With PET-OMat-S (machine-learned potential), we obtain for Hf2CrN (space group Immm) (constrained to the Hf2TiN lattice) (remark: without LO-TO splitting) a highest optical phonon frequency at Γ of 520 cm-1. With optB88-vdW, we obtain for ZrAuIn2 (space group P4/mmm) (remark: without LO-TO splitting) a highest optical phonon frequency at Γ of 186 cm-1. Calculations on TaMn4Ru (space group F-43m) (-2% (111) biaxial strain) with hybrid DFT (HSE06) (remark: without LO-TO splitting) yield a highest optical phonon frequency at Γ of 374 cm-1. Calculations on W3VSe4Te4 (space group Pmm2) with rVV10 (remark: without LO-TO splitting) yield a highest optical phonon frequency at Γ of 292 cm-1. Calculations on CaZrO3 (space group R-3c) (constrained to the SrZrO3 lattice) with DFT (PBEsol) (remark: without LO-TO splitting) yield a highest optical phonon frequency at Γ of 728 cm-1. Calculations on ordered TiZn0.75Hg0.25 (space group I4/mmm) with DFT (r2SCAN) (remark: without LO-TO splitting) yield a highest optical phonon frequency at Γ of 260 cm-1. With DFT (r2SCAN), we obtain for TiIrCu (space group Cmcm) (constrained to the ZrIrCu lattice) (remark: without LO-TO splitting) a highest optical phonon frequency at Γ of 223 cm-1. With DFT (r2SCAN), we obtain for ordered ZnS0.5Te0.5 (space group P3m1) (-1.2% (11-20) biaxial strain) (remark: without LO-TO splitting) a highest optical phonon frequency at Γ of 335 cm-1. With hybrid DFT (HSE06), we obtain for 2H-Ag (remark: without LO-TO splitting) a highest optical phonon frequency at Γ of 162 cm-1. Calculations on BeCdO2 (space group Pmn21) with N12 (remark: without LO-TO splitting) yield a highest optical phonon frequency at Γ of 842 cm-1. Calculations on ordered MgS0.5Te0.5 (space group P3m1) (-3% strain applied along the [0001] axis) with PET-OMat-S (machine-learned potential) (remark: without LO-TO splitting) yield a highest optical phonon frequency at Γ of 369 cm-1. Calculations on CaAlSiN3 (space group P21) with HSEsol (remark: without LO-TO splitting) yield a highest optical phonon frequency at Γ of 932 cm-1. With DFT (PBEsol), we obtain for Mg3IrNi2In3 (space group P-62m) (remark: without LO-TO splitting) a highest optical phonon frequency at Γ of 322 cm-1. Calculations on NiAlGe (space group F-43m) with PET-OMAD-S (machine-learned potential) (remark: without LO-TO splitting) yield a highest optical phonon frequency at Γ of 294 cm-1. Calculations on VPtGe (space group P21/m) (+4.5% (100) biaxial strain) with PET-OMat-S (machine-learned potential) (remark: without LO-TO splitting) yield a highest optical phonon frequency at Γ of 262 cm-1. Calculations on La2TiNbGe2 (space group P-4m2) (+1% (001) biaxial strain) with DFT (PBEsol) (remark: without LO-TO splitting) yield a highest optical phonon frequency at Γ of 253 cm-1. Calculations on SeO3 (space group P6322) with DFT (PBEsol) (remark: without LO-TO splitting) yield a highest optical phonon frequency at Γ of 588 cm-1. Calculations on ScW5 (space group Cmmm) with PET-MAD-S 1.6 (machine-learned potential) (remark: without LO-TO splitting) yield a highest optical phonon frequency at Γ of 290 cm-1. Calculations on LaZr2Ir2 (space group I4/mmm) (under an applied pressure of 3 GPa) with hybrid DFT (HSE06) (remark: without LO-TO splitting) yield a highest optical phonon frequency at Γ of 236 cm-1. With r2SCAN+D3(BJ), we obtain for GaSe (space group C2/m) (on the lattice of GaTe) (remark: without LO-TO splitting) a highest optical phonon frequency at Γ of 295 cm-1. Experiment gives unstrained GaSe (ε, P-6m2) a highest zone-centre phonon of 308 cm⁻¹ (298 K, A1' mode, Raman). Calculations on ordered In0.2Ga0.8P0.4As0.6 (space group R3m) (under an applied pressure of 3 GPa) with PET-OMAD-S (machine-learned potential) (remark: without LO-TO splitting) yield a highest optical phonon frequency at Γ of 379 cm-1. With PET-MAD-S 1.6 (machine-learned potential), we obtain for SbB3As4 (space group P-4m2) (remark: without LO-TO splitting) a highest optical phonon frequency at Γ of 725 cm-1. With MACE-MPA-0 (machine-learned potential), we obtain for Ca2SnSe3 (space group P-3m1) (remark: without LO-TO splitting) a highest optical phonon frequency at Γ of 244 cm-1. With hybrid DFT (HSE06), we obtain for MgInBr2Cl (space group P4/mmm) (+3% [110] uniaxial strain, lateral dimensions fixed) (remark: without LO-TO splitting) a highest optical phonon frequency at Γ of 303 cm-1.